Simulation summary

r²SCAN gives Gd₂Zn₆Ge₃ (space group P-62m, #189) an absorption of a small sphere in water (400 to 700 nm) of 7.9 μm²/μm³ and an absorption of a small sphere in water (700 to 1350 nm) of 2.4 μm²/μm³.
r²SCAN gives TiNb₃Mo (space group Cm, #8) an absorption of a small sphere in water (400 to 700 nm) of 13 μm²/μm³ and an absorption of a small sphere in water (700 to 1350 nm) of 3.7 μm²/μm³.
r²SCAN predicts that Rh₂FeIn (space group P4/mmm, #123) has an absorption of a small sphere in water (400 to 700 nm) of 11 μm²/μm³ and an absorption of a small sphere in water (700 to 1350 nm) of 3.0 μm²/μm³.
r²SCAN gives Ca₂Pt₃InSi₄ (space group P-4m2, #115) an absorption of a small sphere in water (400 to 700 nm) of 22 μm²/μm³ and an absorption of a small sphere in water (700 to 1350 nm) of 6.9 μm²/μm³.
r²SCAN gives LaInGaSn (space group Pmmm, #47) an absorption of a small sphere in water (400 to 700 nm) of 14 μm²/μm³ and an absorption of a small sphere in water (700 to 1350 nm) of 3.3 μm²/μm³.
r²SCAN gives trinickel silicide (Ni₃Si) (space group Pmmn, #59) an absorption of a small sphere in water (400 to 700 nm) of 21 μm²/μm³ and an absorption of a small sphere in water (700 to 1350 nm) of 4.9 μm²/μm³.
r²SCAN predicts that La₃Al₃Ge₂ (space group Cmcm, #63) has an absorption of a small sphere in water (400 to 700 nm) of 15 μm²/μm³ and an absorption of a small sphere in water (700 to 1350 nm) of 5.9 μm²/μm³.
r²SCAN gives CaMg₄Si₃ (space group P4/mmm, #123) an absorption of a small sphere in water (400 to 700 nm) of 7.2 μm²/μm³ and an absorption of a small sphere in water (700 to 1350 nm) of 1.3 μm²/μm³.